Simulation summary

formula & symmetry & system & theory & energy in LDA above the mixture of its competing phases [meV per atom] \\
\hline
PdPtIn2 & Fm-3m & compare: mixture & LDA against the same mixture relaxed again & 44 \\